Simulation summary

crystal; case; method; remark; result
β-Si3N4(0001) terminated with 6.0 NH2 and 6.0 NH groups per nm²; "reaction Al-N-H* + BCl3 → Al-N-BCl2* + HCl (next cycle's ligand exchange; following N-H* + AlMe3 → N-AlMe2* + CH4 and then N-AlMe2* + NH3 → N-AlMe(NH2)* + CH4 and then N-AlMe(NH2)* + NH3 → N-Al(NH2)2* + CH4; the grafted Al is bonded to one N and two NH2 of the surface), periodic cell with a 1.50 nm² cross section"; transition-state theory on RPBE//r2SCAN+rVV10; r2SCAN+rVV10 missed its lab check on barriers; "log10 of the rate constant of crossing the barrier in s⁻¹ (from the adsorbed state, 100 °C) 1.8; log10 of the rate constant of crossing the barrier in s⁻¹ (from the adsorbed state, 200 °C) 4.1; log10 of the rate constant of crossing the barrier in s⁻¹ (from the adsorbed state, 300 °C) 5.7; log10 of the rate constant of crossing the barrier in s⁻¹ (from the adsorbed state, 400 °C) 6.8"
Th grain boundary diffusion along the Σ9 (114)[1-10] symmetric tilt boundary in fcc Ir; -; RPBE; the same calculation in r2SCAN missed its lab check; "migration barrier of the pair of substitutional Th and a vacancy on Ir sites (along [1-10]) 1.81 eV; migration barrier of the pair of substitutional Th and a vacancy on Ir sites (along [22-1]) 4.45 eV"